First-principles data

Within optB88-vdW on rev-vdW-DF2 geometries, an ordered monolayer of the alcohol C18H38O (R-OH → RO* + ½ H2, R = octadecyl) on clean Ta(110) (4.35 molecules per nm², 1 per cell) (remark: not checked against measurements; noisy by about 0.05 eV) is found to have a work function of the unfunctionalized surface of 4.99 eV. A Si atom (bonded to 2 Cl, and to O of the surface) of intact adsorbed SiCl2 on α-cristobalite SiO2(101) with 2.4 OSiMe3 and 2.4 OH per nm² (coverage 0.61 per nm²) was studied in PBEsol ΔSCF on r²SCAN+rVV10 geometries (remark: not checked against measurements; one of several forms of this termination; at best metastable, as a reacted form is lower), where its silicon 2p3/2 core-electron binding energy shift (ΔCEBE) from Si bonded to 2 Cl in gaseous SiCl2 equals -2.30 eV. A Ga atom (bonded to 3 C, and to O of the surface) of intact adsorbed GaEt3 on pristine monoclinic ZrO2(-111) (coverage 0.75 per nm²) was studied in r²SCAN ΔSCF on r²SCAN+rVV10 geometries (remark: its lab check passed, but had no case like this; its calibration, in a metal, may not carry over), where its Ga 2p3/2 BE (vs. E_vac of the adsorbate-free surface, one-point calibration to experiment) equals 1120.91 eV. Within rev-vdW-DF2//r²SCAN+rVV10, the removal of one surface atom as AuF(g) on bare Au(111) following fluorine adsorption, 13.7 × 10¹⁴ cm⁻² F added (0.87 nm² cell) (remark: not checked against measurements; a rebuilt layer, which a real surface needn't reach; an upper bound) is found to have an E_rem, lowest value among the sites found, any ligands sourced from the surface of 2.83 eV.